Calculated properties

Compound & System & Theory & Remark & Result \\
\hline
dissociation step *CH$_{2}$C(O)CHC(CH$_{2}$)O → *CH$_{2}$C(CH)O + *CH$_{2}$CO on the (10$\bar{1}$5) facet of Ru & - & optB88-vdW//rev-vdW-DF2 & the same calculation in rev-vdW-DF2 missed its lab check & activation barrier from the adsorbed reactant 1.24 eV \\
the reaction BF* → B* + F* on Ir(211) & - & r²SCAN+rVV10//rev-vdW-DF2 & the same calculation in rev-vdW-DF2 missed its lab check; the barrier may be too low, as DFT didn't follow the whole path & activation barrier from the adsorbed reactant 1.65 eV \\
SiH$_{2}$Br$_{2}$(ads) → SiHBr$_{2}$(ads) + H(ads) on the Mo(110) surface & - & optB88-vdW//rev-vdW-DF2 & the same calculation in rev-vdW-DF2 missed its lab check; it probably has a faster way to split; the saddle is mainly another motion than the bond's breaking; further bonds break past the saddle & activation barrier from the adsorbed reactant 0.09 eV; energy of the transition state relative to the gas-phase reactant -2.49 eV \\
surface reaction RhO(hfac)(ads) → RhO(ads) + hfac(ads) on Rh(111) & hfac: hexafluoroacetylacetonate & rev-vdW-DF2 & this method missed its lab check & activation barrier from the adsorbed reactant 0.76 eV \\